Compound & Space group & Method & E_f [eV atom⁻¹] \\
\hline
antiperovskite Sc3InN & Pm-3m & DFT (PBEsol) & -1.23 \\
trigonal GaGeP & P3m1 & DFT (r2SCAN) & -0.31 \\
Pb2ZrTiO6 & P4mm & hybrid DFT (HSE06) & -2.45 \\
orthorhombic NbO2I & Ama2 & rev-vdW-DF2 & -2.12 \\
CdPtF6 & R-3 & DFT (r2SCAN) & -1.92 \\
tetragonal LaZn2In2 & I4/mmm & DFT (r2SCAN) & -0.51 \\
rhombohedral silver metaniobate & R-3 & PBE0 & -1.99 \\
orthorhombic Rb2Au3 & Immm & r2SCAN+rVV10 & -0.29 \\
tetragonal K9Ca3Rh4Si4 & P4/mmm & DFT (r2SCAN) & -0.49 \\
hexagonal YPd2Ga3 & P6/mmm & DFT (r2SCAN) & -0.79 \\
rhombohedral Cs2Ta3ReO12 & R3m & DFT (r2SCAN) & -2.70 \\
cubic BeAl7 & Fm-3m & DFT (r2SCAN) & 0.09 \\
Nb5N7 & Immm & DFT (r2SCAN) & -1.10 \\
SrZnCl4 & I41/a & rev-vdW-DF2 & -2.00 \\
trigonal PdTl6O2 & P-31m & hybrid DFT (HSE06) & -0.24 \\
tetragonal BaAgSn3 & I4mm & DFT (PBEsol) & -0.47 \\
monoclinic LiRhF4 & P21/c & DFT (r2SCAN) & -2.27 \\
hexagonal dilithium diselenide & P63/mmc & r2SCAN+rVV10 & -1.01 \\
KLuZn2Ge2 & P-3m1 & DFT (r2SCAN) & -0.43 \\
cubic ScZr & Pm-3m & DFT (r2SCAN) & 0.18 \\
trigonal Ru2Os6B10H & P-3m1 & DFT (r2SCAN) & -0.23 \\
Cu2MgS2 & P-3m1 & DFT (r2SCAN) & -0.75 \\
tetragonal lead bismuth oxyiodide & I4mm & hybrid DFT (HSE06) & -1.05 \\
rhombohedral KPCl6 & R-3 & r2SCAN+rVV10 & -1.16 \\
trigonal LuAgTe2 & P3m1 & r2SCAN+rVV10 & -0.96 \\
cubic LiPtCd2 & Fm-3m & DFT (r2SCAN) & -0.47 \\
orthorhombic tantalum oxide nitride & Pca21 & DFT (r2SCAN) & -2.12 \\
tetragonal NaZnBi & P4/nmm & DFT (r2SCAN) & -0.29 \\
monoclinic NaBiP2S6 & P21 & DFT (r2SCAN) & -0.57 \\
tetragonal Zr4CuP & P4/mcc & DFT (r2SCAN) & -0.62 \\
tetragonal ThAu2Al2 & P4/nmm & DFT (r2SCAN) & -0.77 \\
orthorhombic TiSnSb & Fddd & DFT (r2SCAN) & -0.29 \\